At the transition-state theory on rev-vdW-DF2//r2SCAN+rVV10 level, the reaction Mo(PhEt)2 → Mo(PhEt)* + PhEt (Mo(PhEt)2 = bis(ethylbenzene)molybdenum) on Si(100)-(2×1):Cl with one Cl per dimer atom (1.18 nm² slab cell, gas phase at 10 Pa) (remark: this method missed its lab check on sticking probabilities; a lower path may exist; a structure isn't fully relaxed; from a constrained structure, not a true saddle; its electronic state is in doubt; with estimated vibrations) shows a log10 of the reaction probability at 250 °C of -19.8.
At the transition-state theory on optB88-vdW//r2SCAN+rVV10 level, the reaction [CH3O]* + Mo(CO)6 → [CH3O]Mo(CO)5* + CO at a full inhibitor layer of trimethoxy(propyl)silane (bound by Si(nPr)(OMe)3 → SiC5H13O2* + CH3O*; 1.7 per nm²), less one molecule per cell, on bare TiN(100) (1.78 nm² cell, gas at 10 Pa) (remark: not checked against measurements; an upper limit; with estimated vibrations) shows a log10 of the reaction probability at 250 °C of 0.0.
According to transition-state theory on rev-vdW-DF2//r2SCAN+rVV10, the reaction Mo(C6H6)2 → C12H11Mo* + H* (by C-H scission) at a full inhibitor layer of butanethiol (bound by BuSH → C4H9S* + ½ H2; 6.1 per nm²) on clean tungsten (110) surface (1.48 nm² slab cell, gas phase at 10 Pa) (remark: not checked against measurements; a structure isn't fully relaxed; from a constrained structure, not a true saddle; the inhibitors move aside, over an unknown barrier; with estimated vibrations) has a log10 of the reaction probability at 250 °C of -64.0.
According to transition-state theory on rev-vdW-DF2//r2SCAN+rVV10, the reaction MoOF3* + H2 → MoHOF2* + HF on MoOF4-reacted amorphous MoO3 (4.1 OH/nm², molybdenum native-oxide model), i.e. after O-H* + MoOF4 → O-MoOF3* + HF (1.46 nm² slab cell, gas phase at 10 Pa) (remark: not checked against measurements; from a constrained structure, not a true saddle; one patch of a glass that a learned potential made; the precursor's own reaction is doubtful; with estimated vibrations) has a log10 of the reaction probability at 250 °C of -14.7.